Computed values

Within r2SCAN+U, cubic Mn3B7O13Cl boracite is found to have a Cl 3p orbital occupancy per atom of 5.7 and an occupied Cl 3p band center relative to the valence band maximum of -2.46 eV.
orthorhombic PdZr2N (No. 63) was studied in DFT (r2SCAN), where its elastic constant C11 equals 278 GPa, its elastic constant C12 equals 128 GPa, its elastic constant C13 equals 120 GPa, its elastic constant C22 equals 250 GPa, its elastic constant C23 equals 166 GPa and its elastic constant C33 equals 305 GPa.
Within DFT (r2SCAN), Rb2SbF5 (Cmcm) is found to have a shortest Sb–F distance of 1.96 Å and a shortest Rb–F distance of 2.75 Å.
Within hybrid DFT (HSE06), monoclinic BiRbO2 (No. 15) is found to have a calculated band gap of 3.06 eV.
Within DFT (r2SCAN), LaAuSn2 (Immm) is found to have a shortest Au–Sn distance of 2.71 Å and a shortest La–Sn distance of 3.31 Å.
Within r2SCAN+rVV10, orthorhombic ZnHgTe2 (No. 31) is found to have an average Bader volume per Hg atom of 29.1 Å³, an average Bader volume per Zn atom of 17.2 Å³ and an average Bader volume per Te atom of 39.2 Å³.
cubic U3PaCs4O12 (No. 229) was studied in r2SCAN+U, where its CBM effective mass equals 2.30 m_0.
Within r2SCAN+SOC, CdZnO2 (P3m1) is found to have a spin splitting ΔEVB of 0.00 meV, a CB spin splitting of 0.00 meV and a SOC-induced spin-splitting parameter α (conduction band) of 0.07 eV Å.
Within DFT (r2SCAN), rhombohedral In3MnNa3S8 (No. 166) is found to have a Mn NQCC (absolute value) of 3.14 MHz, a highest nuclear quadrupole resonance frequency of manganese of 0.942 MHz, an electric field gradient Vzz at In of 2.83 ×10²¹ V/m², an In quadrupolar asymmetry parameter ηQ of 0.03, an In NQCC (absolute value) of 52.8 MHz and a highest nuclear quadrupole resonance frequency of indium of 8.80 MHz.
orthorhombic Th2MnN3 (No. 71) was studied in DFT (r2SCAN), where its B0 equals 202 GPa.
triclinic C11H9N5O6 (No. 2) was studied in r2SCAN+rVV10, where its electron DOS mass mde equals 6.1 m_0, its effective density of states in the conduction band at 300 K equals 3.8e+20 cm^-3, its gap to the next-higher conduction band equals 0.12 eV, its hole eff. mass equals 7.4 m_0, its hole DOS effective mass equals 8.2 m_0 and its VB effective density of states at 300 K equals 5.9e+20 cm^-3.
Within hybrid DFT (HSE06), hexagonal Fe3V2Si (No. 194) is found to have a calculated band gap of 0.00 eV.